First-principles data

Pt2ZnGe2 (space group P-3m1), at 4 GPa; HSE03; electronic density of states near the Fermi level (within about 0.2 eV): 0.258 states/eV per atom